## Ti2CoZn(110) surface (P4/mmm, #123), 10.6 Å film
r2SCAN+rVV10 results
E_vac − EF: 4.36 eV

## NaCuBrI(11-20) surface (P3m1, #156), 10.8 Å film
BEEF-vdW results
ionization energy: 4.87 eV

## CaSn2Te3(010) surface (Immm, #71), 9.4 Å film
LDA results
electron affinity: 3.84 eV

## La7Bi2SbN2 (I4/mmm, #139), neutral lanthanum vacancy (V(La)) (site 3 of 3), 24-atom cell, from the pure elements
r2SCAN+D4 results
E_form: 1.45 eV

## Sb2Se2Te (R-3m), V substituting for Sb, 1 in 14
PBEsol+DMFT results
highest long-lived on-site d-electron moment in the paramagnetic (PM) phase: 2.702 μ_B
largest instantaneous d-electron local moment: 2.981 μ_B

## TiNiAs(001) surface (Pnma, #62), 10.6 Å film
r²SCAN results
N(E) within ~0.2 eV of EF: 0.938 states/eV per atom

## HfTiNiSi3(010) surface (Amm2, #38), 7.4 Å film
GGA-PBEsol results
E_surf: 1.86 J/m²

## AlGa3Ge2O10 (Cm, #8)
GGA-PBEsol results
mixing energy relative to Ga2GeO5 and Al2GeO5 in the Cmcm structure: 4.13 meV/atom

## L10 VRh, silver-for-vanadium substitution (Ag(V)), 1 in 16
vdW-DF3-opt2 results
substitution energy: 1.38 eV

## YScTaNbO8 (P2)
MACE-MPA-0 (machine-learned potential) results
bulk modulus: 137 GPa

## WIr2Rh (Amm2, #38), neutral rhodium antisite on the tungsten site (Rh(W)) (site 2 of 2), 32-atom cell, from the pure elements
SevenNet-0 (machine-learned potential) results
E_form: 1.58 eV

## Ta2MoWIr6Co6 (Imm2, #44)
GGA-PBEsol results
bulk modulus: 324 GPa

## TaMoS3Se (P-3m1), neutral Se-on-S antisite (site 3 of 3), 36-atom cell, from the pure elements
r²SCAN results
remark: doubtful: it includes the strain energy of another functional's geometry
E_form: 0.57 eV

## Al7P2As3Sb2 (R3m), neutral Al-on-As antisite (site 1 of 3), 56-atom cell, from the pure elements
HSE results
remark: doubtful: it includes the strain energy of another functional's geometry
E_form: 4.07 eV

## MgZrPd2 (P4/mmm, #123)
r²SCAN results
volume per atom: 17.5 Å³/atom

## Hf3Zr4TaN8 (R-3m, #166), sodium-for-zirconium substitution (Na(Zr)) (site 1 of 2), 1 in 8
HSE results
N(E) within ~0.4 eV of EF: 0.238 states/eV per atom

## rock-salt SnSe (Fm-3m), Te substituting for Se, 1 in 16
HSE results
calculated ε(lowest unoccupied) − ε(highest occupied): 0.026 eV

## MgRhIn2(001) surface (Cmcm, #63), 8.4 Å film
HSEsol results
N(E) within ~0.2 eV of EF: 0.366 states/eV per atom

## Nb3Mo3CoAl (R3, #146), iron-for-cobalt substitution (Fe(Co)), 1 in 4
GGA-PBEsol results
substitution energy: -0.03 eV

## In2GaAl3P6 (C2, #5), silicon-for-indium substitution (Si(In)) (site 1 of 2), 1 in 6
GGA-PBEsol results
calculated largest Eg near the Fermi energy: 1.287 eV
calculated ε(lowest unoccupied) − ε(highest occupied): 0.000 eV

## Cd4ZnS5(100) surface (Imm2, #44), 8.1 Å film
HSE results
ionization energy: 6.63 eV

## Al3In9P2Sb10 (Cm, #8)
MACE-MPA-0+D3(BJ) (machine-learned potential) results
bulk modulus: 51 GPa

## Ru3Co(0001) surface (P63/mmc, #194), 8.3 Å film
mBEEF results
remark: doubtful: it includes the strain energy of another functional's geometry
E_surf: 2.64 J/m²

## Fe2Zr3Si4, (010) surface slab, about 8 Å thick (on the ordered crystal's own axes)
HSE results
calculated electronic band gap: 0.00 eV